rutile germanium dioxide(100) surface in P4₂/mnm, tetragonal / r²SCAN+rVV10 / ionisation potential from a semi-local functional 8.65 eV / electron affinity at the semilocal level 6.08 eV
RhO2H in R-3m / r²SCAN+rVV10 / crystallographic density Dx 6.22 g/cm^3 / energy above the convex hull of competing phases 65 meV atom⁻¹ / cohesion energy 4.46 eV per atom
fourfold vacancy beside Sr in HfO2 at Δμ(O) = −3 eV / r²SCAN (Freysoldt) / energy depth of the first captured electron 1.55 eV / effective electron correlation energy U 0.669 eV
Ni2Ta9S6 in P-62m / r2SCAN meta-GGA / cell volume per atom 18 Å³ per atom
calcium indate in Fd3̄m, cubic / G0W0 from r²SCAN / calculated Eg,dir − Eg (G0W0, no excitonic effects) 0.00 eV
N₈Zr₇ in Fm3̄m, cubic / r²SCAN+rVV10 / cell volume per atom 13 Å³ per atom
Si in Ge(001) at +0.5% strain under I at Δμ = −0.28 eV / r2SCAN meta-GGA / γ_surf 0.587 J/m² / separation from the nearest phase boundary 0.41 eV / energy change on segregation -0.0917 eV
CaHf3Pd2 in P4/mmm, no spin / r2SCAN meta-GGA / crystallographic density Dx 10.46 g/cm^3 / cohesion energy 5.37 eV per atom / N(EF) 0.83 per eV per atom
BaPb₂Y₂ in I4/mmm, tetragonal / DFT (PBE) / calculated band-gap energy 0.0 eV
SrAgSF in P4/nmm / HSE06 hybrid DFT / calculated band-gap energy 2.3 eV
GaNaSiTe₄ in I4̄, tetragonal / r²SCAN+rVV10 / crystallographic density Dx 4.32 g/cm^3 / energy above the convex hull of competing phases 106 meV atom⁻¹ / cohesion energy 3.06 eV per atom
L21 GeMnNi₂ / DFT (PBE) / E_form -0.2 eV per atom